DFT results

## barium protactinium oxide (Ba2PaO4) (Pbam), (110) surface
r²SCAN results
electron work function: 2.59 eV

## zinc iron fluoride (ZnFeF4) (Cmmm), start: r²SCAN+U
spin-polarised G0W0 from r2SCAN+U results
energy of the lowest unoccupied d state above the CBM (G0W0 from r2SCAN+U): 2.23 eV

## Hf2Sb3Te (Cm)
Eliashberg theory (on r2SCAN's linear response, with PBEsol's spin-orbit correction) results
product λ⟨ω²⟩ of EPC constant and mean square phonon frequency in r2SCAN, with any SOC correction: 96 meV²
logarithmic moment ω_log of the Eliashberg spectral function at the r2SCAN level, after any spin-orbit correction: 12.2 meV

## Ti-Sn compound Ti5Sn2 (C2/m)
r²SCAN results
ΔE_f: -0.33 eV/atom